First-principles data

| crystal | symmetry | case | method | isotropic ¹³C hyperfine coupling constant [MHz] | dipolar ¹³C hyperfine coupling constant T (A∥ = a<sub>iso</sub> + 2T) [MHz] | Voronoi atomic spin population ρ [electrons] |
|---|---|---|---|---|---|---|
| 4H-SiC | P63mc | O on C's site next to O on C's site, 4H polytype, charge -1, spin 1/2, on the hexagonal site of C and the hexagonal site of C, about C1 symmetry, nucleus: C with 4 Si at 1.87 to 1.94 Å, 1.94 Å from the atom with the most spin | DD-PBE0 on HSE06 geometries | 33.8 | 5.05 | 0.055 |